Al4PN3 in Pm-3m by r2SCAN → calculated density 3.634 g/cm^3, mean nearest-neighbour distance 2.178 Å, a-axis lattice constant 4.356 Å, mean interatomic distance between nitrogen and its 6 nearest neighbouring atoms 2.178 Å, mean interatomic distance between phosphorus and its 6 nearest neighbouring atoms 2.178 Å
YBiMo2N6 in C2/c by r2SCAN → calculated density 6.153 g/cm^3, mean nearest-neighbour distance 1.921 Å, a-axis lattice constant 10.74 Å, length of lattice vector b 9.812 Å, c 6.175 Å, lattice parameter β (conventional cell) 107.9 °
MgIn2CuAl3Ge2 in Amm2 by r2SCAN → calculated density 5.406 g/cm^3, mean nearest-neighbour distance 2.646 Å, a-axis lattice constant 4.097 Å, length of lattice vector b 11.69 Å, c 6.973 Å, mean interatomic distance between magnesium and its 11 nearest neighbouring atoms 3.031 Å
Cd$_{6}$K$_{3}$Rb$_{3}$As$_{5}$P in P31m by HSE06 → calculated density 4.305 g/cm^3, mean nearest-neighbour distance 2.961 Å, a-axis lattice constant 7.844 Å, c 10.52 Å, mean interatomic distance between phosphorus and its 3 nearest neighbouring atoms 2.553 Å, mean interatomic distance between arsenic and its 3 nearest neighbouring atoms 2.628 Å
Al$_{2}$Fe$_{5}$MnNb$_{4}$ in Amm2 by r2SCAN → calculated density 7.601 g/cm^3, mean nearest-neighbour distance 2.541 Å, a-axis lattice constant 8.081 Å, length of lattice vector b 4.852 Å, c 8.466 Å, mean interatomic distance between manganese and its 12 nearest neighbouring atoms 2.656 Å
SrCs$_{2}$Ge$_{2}$Se$_{4}$ in C2/m by r2SCAN → calculated density 4.581 g/cm^3, mean nearest-neighbour distance 2.829 Å, a-axis lattice constant 17.93 Å, length of lattice vector b 4.103 Å, c 9.041 Å, lattice parameter β (conventional cell) 117.4 °
SbAs$_{3}$N$_{4}$O$_{4}$ in P1 by r2SCAN → calculated density 4.009 g/cm^3, mean nearest-neighbour distance 1.760 Å, a-axis lattice constant 5.081 Å, length of lattice vector b 5.091 Å, c 7.488 Å, mean interatomic distance between antimony and its 4 nearest neighbouring atoms 1.934 Å
GaRuFe in Pm by r2SCAN → calculated density 9.355 g/cm^3, mean nearest-neighbour distance 2.580 Å, mean interatomic distance between iron and its 10 nearest neighbouring atoms 2.628 Å, mean interatomic distance between ruthenium and its 10 nearest neighbouring atoms 2.628 Å
MoNa$_{4}$N$_{2}$S$_{2}$ in P$\bar{1}$ by HSE06 → calculated density 2.517 g/cm^3, mean nearest-neighbour distance 2.226 Å, a-axis lattice constant 6.619 Å, length of lattice vector b 6.650 Å, c 9.987 Å, mean nearest-neighbour distance of S 2.349 Å
Ru4Ni3PtAl8 in I4/mmm by r2SCAN → calculated density 8.053 g/cm^3, mean nearest-neighbour distance 2.523 Å, a-axis lattice constant 8.221 Å, c 6.050 Å, mean interatomic distance between platinum and its 8 nearest neighbouring atoms 2.596 Å, mean interatomic distance between nickel and its 8 nearest neighbouring atoms 2.537 Å
ordered Hf$_{2.5}$Ti$_{0.5}$Si$_{2}$ in P4/m by r2SCAN → calculated density 9.989 g/cm^3, mean nearest-neighbour distance 2.596 Å, a-axis lattice constant 6.899 Å, c 3.677 Å, mean interatomic distance between hafnium and its 4 nearest neighbouring atoms 2.730 Å, mean interatomic distance between titanium and its 4 nearest neighbouring atoms 2.709 Å
ZnAgCuSr$_{2}$ in Cm by PBEsol → calculated density 5.581 g/cm^3, mean nearest-neighbour distance 2.848 Å, mean interatomic distance between copper and its 3 nearest neighbouring atoms 2.628 Å, mean interatomic distance between silver and its 3 nearest neighbouring atoms 2.725 Å